DFT results

r²SCAN+D3(BJ) gives a P-on-N substitution (PN) (6-fold site) in CaTiN₂ (space group Pmmn, No. 59) (1 in 16) a substitutional energy of 1.37 eV.
rVV10 gives a Si-on-Pb substitution (SiPb) in β-lead(II) oxide (1 in 16) a substitutional energy of -1.11 eV.
r2SCAN gives a Na-on-Rb substitution (NaRb) in RbTlIn₂Cl₄ (space group P2/m, No. 10) (1 in 4) (remark: doubtful: the cells may differ in a second way, such as a distortion that only some of them made, so their differences needn't come from the stated change) a substitutional energy of 0.17 eV.
HSE06 predicts that a Cs-on-K substitution (CsK) in KNaTa₂O₆ (space group Fm3̄m, No. 225) (1 in 4) (remark: doubtful: it includes the strain energy of another functional's geometry) has a substitutional energy of 1.81 eV.